formula  space group  theory  result
PbBiS2F  P4/nmm  r2SCAN+rVV10  principal component of the electric field gradient at the lead site 13.3 ×10²¹ V/m²; Pb quadrupolar asymmetry parameter η_Q 0.00; principal component of the electric field gradient at the bismuth site -49.3 ×10²¹ V/m²; Bi quadrupolar asymmetry parameter η_Q 0.00; unsigned quadrupole coupling constant (QCC) of Bi 503 MHz; max. NQR freq. (Bi) 83.8 MHz
Y2Pt2Ga  C2/c  r2SCAN  principal component of the electric field gradient at the yttrium site 5.02 ×10²¹ V/m²; Y quadrupolar asymmetry parameter η_Q 0.67; principal component of the electric field gradient at the gallium site -3.54 ×10²¹ V/m²; Ga quadrupolar asymmetry parameter η_Q 0.12; unsigned quadrupole coupling constant (QCC) of Ga 14.6 MHz; max. NQR freq. (Ga) 7.33 MHz
GdHSe  P-6m2  r2SCAN  principal component of the electric field gradient at the gadolinium site 6.67 ×10²¹ V/m²; Gd quadrupolar asymmetry parameter η_Q 0.02; unsigned quadrupole coupling constant (QCC) of Gd 205 MHz; max. NQR freq. (Gd) 102 MHz; principal component of the electric field gradient at the hydrogen site -0.47 ×10²¹ V/m²; H quadrupolar asymmetry parameter η_Q 0.00
AgBiCdF6  P-6  r2SCAN  principal component of the electric field gradient at the cadmium site -4.72 ×10²¹ V/m²; Cd quadrupolar asymmetry parameter η_Q 0.00